ScMg4Au5 (space group P4/mmm) was studied in DFT (r2SCAN), where its compression modulus equals 94 GPa.

CaSn$_2$F$_6$ (space group P-1) was studied in r²SCAN+rVV10, where its compression modulus equals 28 GPa.

Within DFT (r2SCAN), Ga$_4$Al$_2$O$_9$ (space group P-3c1) is found to have a compression modulus of 242 GPa.

Y$_3$GaTe$_6$ (space group Cmc2$_1$) was studied in r²SCAN+rVV10, where its compression modulus equals 45 GPa.

Ti$_4$PdAu (space group P4/mmm) was studied in DFT (r2SCAN), where its compression modulus equals 148 GPa.

Mn2VSe3 (space group P21/m) was studied in r²SCAN+rVV10, where its compression modulus equals 27 GPa.

AgZnNi$_2$F$_8$ (space group C2/m) was studied in r²SCAN+U, where its compression modulus equals 109 GPa.

MgHfNi$_4$ (space group F-43m) was studied in DFT (r2SCAN), where its compression modulus equals 172 GPa.

Within DFT (r2SCAN), Ti8NiPd3 (space group P4/mmm) is found to have a compression modulus of 152 GPa.

As measured, Pd4P (amorphous) has a bulk modulus of 160 GPa. Pd4P (space group I41/a) was studied in DFT (r2SCAN), where its compression modulus equals 165 GPa.

BaLa$_4$Te$_5$ (space group C2/m) was studied in r²SCAN+rVV10, where its compression modulus equals 54 GPa.

Within DFT (r2SCAN), MgPt$_3$B (space group R-3m) is found to have a compression modulus of 166 GPa.

Within r²SCAN+rVV10, In$_2$Sn$_2$Se$_5$ (space group C2/m) is found to have a compression modulus of 26 GPa.

Within DFT (r2SCAN), RbZn2(BO3)Cl2 (space group R32) is found to have a compression modulus of 35 GPa.

Within DFT (r2SCAN), Sr$_2$ZnGa$_3$ (space group Cm) is found to have a compression modulus of 46 GPa.

CaAgAl (space group Pnma) was studied in DFT (r2SCAN), where its compression modulus equals 58 GPa.

cubic antiperovskite Ba$_3$BiN was studied in r²SCAN+rVV10, where its compression modulus equals 41 GPa.

Y3Ru2 (space group I4/mmm) was studied in r²SCAN+rVV10, where its compression modulus equals 78 GPa.

Rh$_2$NbGa (space group P4/mmm) was studied in DFT (r2SCAN), where its compression modulus equals 230 GPa.

TeSe$_2$ (space group R-3m) was studied in r²SCAN+rVV10, where its compression modulus equals 30 GPa.

Within DFT (r2SCAN), NiAs-type NbS is found to have a compression modulus of 187 GPa.

Na2ZnCl4 (space group Pnma) was studied in DFT (r2SCAN), where its compression modulus equals 19 GPa.

Within r²SCAN+rVV10, Ba$_8$AsN$_4$ (space group C2/m) is found to have a compression modulus of 26 GPa.

Within r²SCAN+rVV10, Pd2Te3 (space group P-3m1) is found to have a compression modulus of 77 GPa.